First-principles data

Q: What does PBE+D3(BJ) give for ordered Sb₂S₁.₅Se₁.₅ (Pm, no. 6)?
A: The mean spacing of the layers is 5.755 Å.

Task: estimate the PBE+D3(BJ) result for ordered SnS₁.₂₅Se₀.₇₅ (Cm, no. 8).
Answer: mean spacing of the layers 5.911 Å

Task: estimate the r²SCAN+D3(BJ) result for Pt₂ZrSe₃Te₃ (Cm, no. 8).
Answer: mean spacing of the layers 6.035 Å

Task: estimate the PBE+D3(BJ) result for ordered InTe₀.₅Se₀.₅ (Cm, no. 8).
Answer: mean spacing of the layers 8.560 Å